PBEsol gives Co$_2$Ni$_2$AlSn (space group Pmc2$_1$) (using the Co$_2$Ni$_2$SnSi cell parameters) a mean NN distance of 2.420 Å and an average of the 10 shortest interatomic distances from the Al site of 2.497 Å.

PBEsol predicts that Zr2NiSi (space group Pmmn) has an average DOS within approximately ±0.4 eV of the Fermi level of 0.920 states/eV per atom and an energy relative to the Pmma ordering of -83.90 meV per atom.